At the rev-vdW-DF2 level, cyclopentadienylcobalt dicarbonyl on clean Pd(111) (undissociated, 0.95 molecules/nm²) shows a shortest bond from adsorbate C to surface Pd of 2.00 Å.